ZrAg4As3 (Pm) by r2SCAN+rVV10 => average volume per atom 18.7 Å³/atom
Co5Pd3 (P4/nmm) by r2SCAN => average volume per atom 12.6 Å³/atom
ScZr3Cr8Al6C6 (Cm) by r2SCAN => average volume per atom 12.8 Å³/atom
Ge3As6S (P4/mmm) by r2SCAN+rVV10 => average volume per atom 20.3 Å³/atom
InRuO4 (R-3m) by r2SCAN => average volume per atom 10.4 Å³/atom
TiTa3N6 (C2/m) by r2SCAN => average volume per atom 12.2 Å³/atom
In7Si (P21/m) by r2SCAN => average volume per atom 26.0 Å³/atom
Ni2Pd2Au (P-3m1) by r2SCAN => average volume per atom 14.2 Å³/atom
La3Mn2N5 (Immm) by r2SCAN => average volume per atom 14.6 Å³/atom
Nb8Tc2O25 (I-4) by r2SCAN => average volume per atom 13.7 Å³/atom
TiWB2 (Pmc21) by PBEsol => average volume per atom 10.1 Å³/atom
Mn4CoSiB2 (I4/mcm) by r2SCAN => average volume per atom 10.3 Å³/atom